Calculated properties

monoclinic H₃GaNF₃ [C2], Al replacing Ga (Al_Ga), 1 in 6 by HSE (remark: doubtful: the cell isn't fully relaxed) -> substitutional energy -3.37 eV